We ran PBE0@PBE on a (110)-oriented 3C-SiC surface (9.2 Å film, hydrogen-capped) and found that its ionization potential is 6.04 eV.

When the (010) surface of In4GaP4As (Cm) (6.2 Å film) is calculated with PBEsol, the ionization potential is 5.20 eV.

We ran PBE on a (0001)-oriented A-type Y2O3 surface (17.7 Å film) and found that its ionization potential is 6.29 eV.

When an ultrathin sheet of BiSb3Se2Te4 is calculated with HSEsol, the ionization potential is 5.48 eV.

When an ultrathin sheet of MoSTe (under +1% of biaxial strain in its plane) is calculated with HSE06 (remark: doubtful), the ionization potential is 4.78 eV.

When the (010) surface of Cd4SSe3 (Cm) (8.5 Å film) is calculated with PBEsol, the ionization potential is 5.89 eV.

We ran LDA on a (0001)-oriented beta-Ge3N4 surface (7.8 Å film) and found that its ionization potential is 6.27 eV.

When a (010)-oriented baddeleyite-type HfO2 surface (10.3 Å film) is calculated with PBEsol, the ionization potential is 3.63 eV.

We ran r2SCAN+rVV10 on a sheet of alpha-SnO (P4/nmm) (3 layers) and found that its ionization potential is 4.44 eV. In experiments on SnO (P4/nmm), the ionisation energy is 4.65 eV (film, p-type, measured in air, photoelectron spectroscopy in air).

We ran PBEsol on a (001) surface slab of ZnF2 (about 8 Å thick, with Cd for the outermost Zn) and found that its ionization potential is 6.46 eV.

We ran r2SCAN+D3(BJ) on an ultrathin sheet of SnPt2S6 (P-31m) (2 layers) and found that its ionization potential is 6.48 eV.

When a sheet of Ga2TeSe (R3m) (1 layer) is calculated with PBEsol+D3 (remark: doubtful), the ionization potential is 5.07 eV.

When a (010)-oriented TlGaAlP3 surface (Imm2) (4.0 Å film) is calculated with HSE06@PBE, the ionization potential is 5.69 eV.

We ran PBE on a (10-10)-oriented WZ InP surface (14.6 Å film) and found that its ionization potential is 5.15 eV. Measurements on InP (phase not stated) find an ionisation energy of 5.69 eV (photothreshold).

When the (100) surface of Sr2HfZrO6 (I4/m) (8.6 Å film) is calculated with PBEsol, the ionization potential is 5.92 eV.

When a (010)-oriented InGaAlAs3 surface (Imm2) (8.2 Å film) is calculated with PBEsol, the ionization potential is 5.03 eV.

When a (101)-oriented TlSe surface (I4/mcm) (7.8 Å film) is calculated with LDA, the ionization potential is 5.00 eV.

We ran PBE on a (11-20)-oriented CaTlScN2 surface (R3m) (6.8 Å film) and found that its ionization potential is 3.68 eV.

When the (100) surface of Hg2MgSTe2 (Imm2) (6.7 Å film) is calculated with PBEsol, the ionization potential is 5.05 eV.

When a (10-11) slab of lonsdaleite (C) (4.8 Å film, hydrogen-capped) is calculated with PBE+D3, the ionization potential is 3.92 eV.

We ran LDA on a (110) surface slab of GaSb (about 9 Å thick, with As for the outermost Sb) and found that its ionization potential is 4.93 eV.

We ran LDA on a sheet of 1T-HfSe2 (P-3m1) (3 layers) and found that its ionization potential is 5.66 eV.

When a neutral cadmium vacancy defect (Vac(Cd)) in a sheet of MgCdCl4 (24-atom cell) is calculated with revPBE+D3, the ionization potential is 7.39 eV.

When a (100)-oriented K2Zn6O7 surface (P42/mnm) (10.8 Å film) is calculated with r2SCAN, the ionization potential is 5.18 eV.

When a (010)-oriented Na2MnCl4 surface (Pbam) (17.6 Å film) is calculated with r2SCAN, the ionization potential is 5.71 eV.

We ran PBE+D3(BJ) on a sheet of Bi4SeS5 (Pm) (1 layer) (remark: doubtful) and found that its ionization potential is 6.15 eV.

When a (11-20)-oriented CaGeSi surface (R3m) (9.8 Å film) is calculated with r2SCAN, the ionization potential is 3.25 eV.

We ran optB86b-vdW on an ultrathin sheet of MoSeTe (P63mc) (3 layers) (remark: doubtful) and found that its ionization potential is 5.62 eV.

When the (001) surface of LiAlO2 (P41212) (4.7 Å film) is calculated with LDA, the ionization potential is 6.41 eV.

When the (11-20) surface of ScAlO3 (R3c) (5.0 Å film) is calculated with PBE, the ionization potential is 6.40 eV.

We ran PBEsol+D3 on an ultrathin sheet of In4Te2SeS (Cm) (2 layers) (remark: doubtful) and found that its ionization potential is 4.89 eV.

When the (010) surface of SnGeO4 (Cmmm) (6.6 Å film) is calculated with RPBE, the ionization potential is 7.53 eV.